{"compound": "VSnSe4", "system": "sheet, biaxially strained in plane by -0.75%", "method": "DFT (PBE)", "mean distance to the nearest neighbour [Å]": 2.556, "height between the outermost atoms [Å]": 3.159, "shortest distance from Se to its first shell of neighbours [Å]": 2.509, "longest distance from Se to its first shell of neighbours [Å]": 2.739}
{"compound": "TiNbGe2Si2", "space_group": "C2, No. 5", "system": "-0.5% axial strain in the [100] direction", "method": "PET-MAD-S 1.6 (machine-learned potential)", "energy relative to the unstrained cell [meV/atom]": 0.293, "uniaxial stress, positive in tension [GPa]": -1.238}
{"compound": "3C-carborundum", "space_group": "F-43m, No. 216", "method": "DFT (PBEsol)", "energy relative to the P63mc (form 1) structure [meV/atom]": 1.39}
{"compound": "NbSe2 (niobium(IV) selenide)", "system": "sheet, uniaxially strained in-plane by +1%, normal to a shortest lattice vector", "method": "GFN1-xTB (tight binding)", "remark": "without LO-TO splitting", "top optical phonon [cm⁻¹]": 266}